Calculated properties

| compound | symmetry | case | theory | N(E) within ~0.4 eV of E_F [states/eV per atom] |
|---|---|---|---|---|
| Sr2Pd4In3Ga | P-4m2 | Y at the Sr position, site fraction 1/8 | DFT (PBEsol) | 0.505 |
| Hf3Ge2 | P4/mbm | Be at the Ge position, site fraction 1/12 | DFT (r2SCAN) | 0.634 |
| Mg3Hf2 | R-3m | - | rMS-RPBEl | 0.635 |
| La2Sn5 | P2/m | Hf substituting for La (12-fold site), 1 in 8 | vdW-DF2 | 0.509 |